According to r²SCAN+rVV10 with HSE06 band edges, Cc Cu2SiSe3(010) on I-42d AgGaS2(110) has a valence offset (film less substrate) of 1.29 eV and a conduction offset (film less substrate) of 0.432 eV.
According to r²SCAN+rVV10 with HSE06 band edges, the ZnIn2Se4(100) [I-4]/MgAl2O4(100) [Fd-3m] interface has a valence offset (film less substrate) of 2.73 eV and a conduction offset (film less substrate) of -2.72 eV.